Calculated properties

r2SCAN meta-GGA predicts that migration of the O interstitial in zinc-blende InP (path: the lowest for long-range travel, charge 0) (remark: this method missed its lab check) has a migration barrier at a hydrostatic volume change of -1.5% of 2.238 eV, a migration barrier at a hydrostatic volume change of +1.5% of 2.281 eV, a migration barrier at -2% biaxial strain in the (001) plane in the most favourable orientation of 2.165 eV, a migration barrier at +2% biaxial strain in the (001) plane in the most favourable orientation of 2.268 eV, a migration barrier at -1% strain under uniaxial stress along [110] in the most favourable orientation of 2.259 eV and a migration barrier at +1% strain under uniaxial stress along [110] in the most favourable orientation of 2.296 eV.